Li$_{2}$PdO$_{2}$(010) surface (space group Immm), 7.6 Å film
functional: PBE
avg. NN distance r$_{NN}$: 1.941 Å
slab thickness between the outermost nuclei: 5.683 Å
minimum interatomic distance: 1.895 Å

löllingite-type ruthenium diarsenide(100) surface, 8.2 Å film
functional: PBE
avg. NN distance r$_{NN}$: 2.416 Å
slab thickness between the outermost nuclei: 7.392 Å
minimum interatomic distance: 2.380 Å

thallium indium disulfide-II(11-20) surface (space group R-3m), 5.8 Å film
functional: PBEsol
avg. NN distance r$_{NN}$: 2.608 Å
slab thickness between the outermost nuclei: 4.227 Å
minimum interatomic distance: 2.384 Å

Cu$_{2}$InAlSe$_{4}$(11-20) surface (space group P-3m1), 3.9 Å film
functional: PBE
avg. NN distance r$_{NN}$: 2.378 Å
slab thickness between the outermost nuclei: 2.817 Å
minimum interatomic distance: 2.309 Å